Simulation summary

B2 PdCu (space group No. 221)
functional: DFT-r2SCAN
magnetization M: 0.00 μB per atom

monoclinic H1 Na1 O1 (space group No. 4)
functional: DFT-r2SCAN
maximum thickness-mode coupling k_t² for longitudinal bulk acoustic waves: 3.2 %
maximum longitudinal piezoelectric stress coefficient: 0.40 C/m²
largest thin-film transverse piezoelectric coefficient e31,f: 0.46 C/m²
(e31,f²/ε)_max: 3.4 GPa
max. thickness-shear k²: 8.2 %

orthorhombic H4 N2 Pd1 (space group No. 71)
functional: DFT-HSE06
calculated minimum direct band gap: 4.22 eV

monoclinic Ge2 Pb1 S1 Se2 (space group No. 9)
functional: DFT-HSE06
calculated band gap: 1.47 eV

tetragonal Ca2 H5 Pd1 (space group No. 107)
functional: r2SCAN+rVV10
magnetization M: 0.00 μB per atom

orthorhombic Ca1 O3 Zn2 (space group No. 36)
functional: the learned potential PET-MAD, at its own relaxed structure and not DFT's
equilibrium volume V0 from a machine-learned potential: 13.28 Å³/atom
energy of formation ΔEf from a machine-learned interatomic potential: -2.205 eV per atom
MLIP-predicted energy above the convex hull of competing phases: 40 meV per atom

tetragonal C4 O4 Sr1 (space group No. 119)
functional: DFT-r2SCAN
enthalpy of formation: -1.14 eV per atom

trigonal Ag2 F6 Ge1 (space group No. 162)
functional: r2SCAN+D4
enthalpy of formation: -2.06 eV per atom

CoSn-type PtTl
functional: DFT-r2SCAN
r2SCAN resistivity of a square wire of width 8 nm at 300 K: 12.5 μΩ-cm

cinnabar-type HgSe
functional: DFT-r2SCAN
high-frequency dielectric constant: 9.49
expt.: HgSe (zincblende, F-43m): electronic permittivity = 15.9

orthorhombic As2 Cl1 O4 Y1 (space group No. 38)
functional: G0W0 with spin-orbit coupling
calculated band gap: 4.36 eV

tetragonal Ca1 Cd1 Ge2 N4 (space group No. 82)
functional: DFT-HSE06
calculated band gap: 2.65 eV

trigonal Ge3 K1 P1 (space group No. 156)
functional: DFT-r2SCAN
magnetization M: 0.00 μB per atom

rhombohedral Br3 Ge1 Na1 (space group No. 148)
functional: r2SCAN+rVV10
V/N: 30.4 Å³/atom

trigonal Au3 Li2 Sn1 (space group No. 164)
functional: phonons alone in r2SCAN, at 300 K
r2SCAN electron mean free path at 300 K: 7.1 nm

anti-Th3P4-type Y₄Sb₃
functional: a learned potential, quasi-harmonic to first order, on a structure that the potential relaxed and DFT didn't
thermal expansion coefficient along the c axis at 300 K from a machine-learned potential: 11.2 ppm/K

rhombohedral Ga2 S3 (space group No. 166)
functional: r2SCAN+D4
me*: 0.27 m0

HfPb2 (space group P6222)
functional: DFT-r2SCAN
V/N: 24.7 Å³/atom

ZnFe7O8 (space group P-1)
functional: r2SCAN+U
magnetization M: 0.25 μB per atom

monoclinic F1 O2 V1 (space group No. 9)
functional: DFT-r2SCAN
density: 3.44 g/cm3
signed distance to the hull of all other phases (positive above): -5 meV per atom
E_coh: 5.45 eV per atom

tetragonal Ba1 Ge3 Pd1 (space group No. 107)
functional: DFT-r2SCAN
solar absorptivity of a planar surface: 42 %
quasi-static Q_LSPR (−ε1/ε2) at 633 nm: 0.00
633 nm reflectivity: 49 %
visible light transmission (VLT) at 10 nm film thickness: 27 %
absolute reflectance anisotropy between polarizations at 633 nm: 13 points
average interband ε2 from 800 to 2500 nm: 27.5

rhombohedral In2 Rh3 Se2 (space group No. 166)
functional: DFT-r2SCAN
Fermi-surface variation of the superconducting energy gap Δ calculated with r2SCAN: 53 %
coherence length ξ of the defect-free superconductor: 356 nm
λL (clean limit, r2SCAN): 81 nm
λ⟨ω²⟩ (r2SCAN): 106 meV²
logarithmic moment ω_log of the Eliashberg spectral function at the r2SCAN level: 11.3 meV

LiCa2CuSb4 (space group Pm)
functional: r2SCAN+rVV10
density: 5.44 g/cm3
signed distance to the hull of all other phases (positive above): 61 meV per atom
E_coh: 3.32 eV per atom
density of states at the Fermi level: 0.39 per eV per atom

monoclinic In2 Mn1 Ni1 O6 (space group No. 14)
functional: r2SCAN+U
calculated minimum direct band gap: 1.94 eV